Simulation summary

rocksalt barium polonide(110), 5.0 Å film by r2SCAN+D4+SOC -> electron affinity 1.98 eV
Ni2AuGa (space group Pmma) by MACE-MPA-0 (machine-learned potential) -> bulk modulus 150 GPa
MnPt3Sb8(0001) (space group No. 148), 3.7 Å film by DFT-PBEsol (remark: not the ground state) -> net magnetic moment 0.26 μB per atom
HfCoSi(100) (space group No. 129), 7.4 Å film by HISS -> work function 4.04 eV
AgCu2 (space group No. 139), neutral Ag vacancy (VAg), 27-atom cell, Cu-rich by DFT (r2SCAN) -> formation energy 1.02 eV
RbK2P(110) (space group No. 225), 11.2 Å film by DFT (r2SCAN) -> ionization potential 2.39 eV
HCrO2 (space group No. 7), Ni replacing Cr (NiCr), 1 in 12 by RS-DDH (remark: doubtful: the moment doesn't fit the electron count, so bands are partly filled on this k-mesh) -> calculated widest gap near the Fermi level 3.122 eV, calculated gap between filled and empty levels 0.000 eV, net spin moment of the cell 1 μB, largest spin moment on one atom 2.846 μB [experiment: HCrO2 (phase not stated): optical gap = 3.0 eV (n-type inner layer of passive film on Cr, pH 8.5 buffer, photocurrent spectroscopy)]
TiSnSe2Te2 (space group No. 10) by HSE06+D3(BJ) -> density of states within about 0.4 eV of the Fermi level 0.267 states/eV per atom
YIrGa (space group Pnma), Ti substituting for Y, 1 in 8 by DFT (r2SCAN) -> lattice constant a 6.722 Å, lattice constant b 4.315 Å, lattice constant c 7.661 Å, mean distance from the doped site to its 16 nearest neighbours 3.169 Å, change in volume per atom -2.261 %
Ni2AgIn2, thin film exposing the (0001) face, about 10 Å thick (on the ordered crystal's own axes), with Pd for the outermost In by optPBE-vdW -> density of states within about 0.2 eV of the Fermi level 0.599 states/eV per atom
Ni3PdGe4 (space group No. 9) by MACE-MPA-0 (machine-learned potential) -> formation energy -0.32 eV per atom
Li2TeCl6 (space group No. 162), free-standing 2D crystal, 3 layers by PBEsol+D3(BJ) -> ionization potential 7.11 eV
HgZn4S3Se2 (space group Imm2) by DFT (r2SCAN) -> mean electron effective mass 0.14 electron masses
VCl2I (space group Amm2) by r2SCAN+D3(BJ) -> density of states within about 0.4 eV of the Fermi level 0.347 states/eV per atom, spin polarisation near the Fermi level 98.07 %, largest spin moment on one atom 1.874 μB
Mn2ZnO6 (space group P-31m), (11-20) surface, 9.6 Å film by DFT (r2SCAN) -> net magnetic moment 0.44 μB per atom
FePdPt3 (space group P-1) by PBEsol+DMFT -> largest lasting moment of a d shell in the paramagnet 2.873 μB, largest instantaneous moment of a d shell 3.018 μB
P4N6O(010) (space group No. 58), 10.3 Å film by BLYP -> electron affinity 3.96 eV
MgHfZn2 (space group Fm-3m), Ga substituting for Zn, 1 in 16 by PET-OMAD-S (machine-learned potential) -> substitution energy -0.12 eV
AcHO2(100) (space group No. 4), 8.5 Å film by MS2 (remark: doubtful: it includes the strain energy of another functional's geometry) -> surface energy 0.52 J/m²
TiTa2W4 (space group C2/m), (001) surface, 14.2 Å film by optPBE-vdW -> density of states within about 0.2 eV of the Fermi level 0.778 states/eV per atom
cubic Sc2O3 (space group Ia-3), Si substituting for O, 1 in 24 by DD-RSH-CAM (remark: doubtful) -> calculated widest gap near the Fermi level 3.169 eV [experiment: undoped Sc2O3 (Ia-3): band gap = 6.0 eV (approximate)]
VW8 (space group I4/mmm), (110) surface, 19.9 Å film by hybrid DFT (HSE06) -> calculated band gap 0.00 eV
Sr2Zn2Sb2O (space group No. 194), neutral O vacancy (VO), 42-atom cell by DFT (r2SCAN) -> largest shift of a host atom 0.611 Å
GaAl7As4Sb4 (space group No. 160), neutral Ga on the Al site (GaAl) (site 3 of 7), 48-atom cell by DFT-PBEsol -> calculated widest gap near the Fermi level 0.426 eV, calculated gap between filled and empty levels 0.426 eV
Cu2HgSiSSe3(010) (space group No. 8), 12.0 Å film by DFT (LDA) -> ionization potential 5.50 eV
In2Al2AsSb3 (space group No. 8), neutral As on the Al site (AsAl) (site 2 of 4), 48-atom cell, from the pure elements by DFT (r2SCAN) -> formation energy 1.71 eV
Rh3Pt(110) (space group No. 123), 7.6 Å film by r2SCAN+rVV10 (remark: doubtful: it includes the strain energy of another functional's geometry) -> surface energy 2.88 J/m²
YPd3Au4(010) (space group No. 71), 10.3 Å film by DFT-PBEsol -> work function 4.51 eV
BaLa2O2 (space group No. 139) by DFT (r2SCAN) -> lattice constant a 4.184 Å, lattice constant c 19.83 Å, density 4.277 g/cm³, mean distance to the nearest neighbour 2.744 Å, shortest distance between two atoms 2.384 Å
chalcopyrite cadmium tin phosphide (space group No. 122), Rh replacing Cd (RhCd), 1 in 8 by r2SCAN+D3(BJ)-ATM -> substitution energy 0.53 eV
CaPt4Ga6 (space group No. 187) by r2SCAN+rVV10 -> density of states within about 0.4 eV of the Fermi level 0.354 states/eV per atom
Ir5Pd (space group No. 164) by PET-OMAD-S (machine-learned potential) -> volume 14.1 Å³ per atom